First-principles data

Calculations on neptunium trifluoride (No. 194) with r2SCAN yield a nearest neighbours (Np–F) of 2.38 Å.
With r2SCAN, we obtain for PbTiSiO5 (No. 15) an electron mass (at 2° from c) of 0.85 m_e, an electron mass (at 2° from the normal to the bc plane) of 14 m_e and an electron mass (along b) of 21 m_e.
With r2SCAN+U, we obtain for CrP2O7 (P21/c) a field gradient Vzz (Cr) of -7.26 ×10²¹ V/m², a field gradient's asymmetry (Cr) of 0.09, a quadrupole coupling size (Cr) of 26.3 MHz and a highest NQR line (Cr) of 13.2 MHz.
Calculations on Ca2Pt3AlSi4 (No. 115) with r2SCAN yield a states at the Fermi level per eV per atom of its element (Ca 3d) of 0.28, a states at the Fermi level per eV per atom of its element (Pt 5d) of 0.23, a states at the Fermi level per eV per atom of its element (Al 3p) of 0.16 and a states at the Fermi level per eV per atom of its element (Si 3p) of 0.38.
Calculations on LaPtCuSi2 (I-4m2) with r2SCAN yield a mean Bader basin volume (La) of 20.3 Å³, a mean Bader basin volume (Pt) of 22.7 Å³, a mean Bader basin volume (Cu) of 13.7 Å³ and a mean Bader basin volume (Si) of 15.9 Å³.
With r2SCAN, we obtain for MgRhIrGe (F-43m) a reflectance (450 nm) of 47 %, a reflectance (550 nm) of 48 %, a reflectance (633 nm) of 49 % and a reflectance (650 nm) of 49 %.
Calculations on C26H10F8 (No. 2) with HSE06 yield a computed band gap of 3.2 eV.
Calculations on CaIn4 (Imma) with r2SCAN yield a states at the Fermi level of 0.44 per eV per atom.
With r2SCAN+rVV10, we obtain for C4H5ErN2O7S (No. 14) a field gradient Vzz (S) of -2.00 ×10²¹ V/m², a field gradient's asymmetry (S) of 0.97, a quadrupole coupling size (S) of 3.36 MHz and a highest NQR line (S) of 1.92 MHz.
Calculations on Ba4InNbO8 (Cmmm) with r2SCAN yield a mean Bader basin volume (Ba) of 23.9 Å³, a mean Bader basin volume (In) of 11.2 Å³, a mean Bader basin volume (Nb) of 8.7 Å³ and a mean Bader basin volume (O) of 14.5 Å³.
Calculations on BaRh6Ge4 (No. 187) with r2SCAN yield a colour CIELAB (L*) of 78, a colour CIELAB (a*) of 1, a colour CIELAB (b*) of 5 and a colour CIELAB (C*) of 5.
Calculations on Pu2C3 (I-43d) with r2SCAN yield a field gradient Vzz (C) of -3.75 ×10²¹ V/m² and a field gradient's asymmetry (C) of 0.22.
With r2SCAN, we obtain for LaCoAsN (No. 129) a quadrupole coupling size (Co) of 25.9 MHz, a highest NQR line (Co) of 5.55 MHz, a field gradient Vzz (As) of 15.6 ×10²¹ V/m², a field gradient's asymmetry (As) of 0.00, a quadrupole coupling size (As) of 118 MHz and a highest NQR line (As) of 58.8 MHz.
With r2SCAN, we obtain for Tl3AcAs2O6 (No. 164) a computed least direct gap with spin-orbit coupling of 2.84 eV.
With r2SCAN+rVV10, we obtain for C18H32Cl2CoN12O4 (P-1) a site moments (Co) of 2.59 μB.
With r2SCAN, we obtain for V2Ru5Ge (No. 55) a quadrupole coupling size (Ge) of 26.4 MHz and a highest NQR line (Ge) of 4.40 MHz.
With r2SCAN+rVV10, we obtain for C11H6AgNO4 (No. 2) an elastic constant (C11) of 21.6 GPa, an elastic constant (C12) of 19.9 GPa, an elastic constant (C13) of 10.2 GPa, an elastic constant (C22) of 55.0 GPa, an elastic constant (C23) of 21.5 GPa and an elastic constant (C33) of 55.8 GPa.
With r2SCAN, we obtain for B20 rhodium silicide an absorption of a small sphere in water (400 to 700 nm) of 8.9 μm²/μm³ and an absorption of a small sphere in water (700 to 1350 nm) of 5.8 μm²/μm³.
With r2SCAN, we obtain for Y5O4(SeO3)2Cl3 (No. 12) an energy of formation of -2.8 eV per atom.
With r2SCAN+U, we obtain for CaCu3Ni4O12 (No. 204) a field gradient Vzz (Ca) of 0.00 ×10²¹ V/m², a field gradient Vzz (Cu) of -12.4 ×10²¹ V/m², a field gradient's asymmetry (Cu) of 0.15, a quadrupole coupling size (Cu) of 66.2 MHz, a highest NQR line (Cu) of 33.2 MHz and a field gradient Vzz (Ni) of -1.68 ×10²¹ V/m².
Calculations on Ba4CuAu3 (No. 25) with r2SCAN yield a mean Bader charge (Ba) of 1.16 e, a mean Bader charge (Cu) of -0.83 e and a mean Bader charge (Au) of -1.27 e.
Calculations on Ac4O2Se3F2 (No. 164) with r2SCAN yield a field gradient Vzz (O) of -1.83 ×10²¹ V/m², a field gradient's asymmetry (O) of 0.00, a quadrupole coupling size (O) of 1.14 MHz, a highest NQR line (O) of 0.341 MHz, a field gradient Vzz (F) of -4.01 ×10²¹ V/m² and a field gradient's asymmetry (F) of 0.00.
Calculations on Zr3Rh5Si2 (No. 127) with r2SCAN yield a resistivity times mean free path along worst axis of 38.8 ×10⁻¹⁶ Ω m².
With r2SCAN + spin-orbit coupling, we obtain for silver hexathiohypodiphosphate (No. 19) a r2SCAN gap with the coupling of 1.86 eV.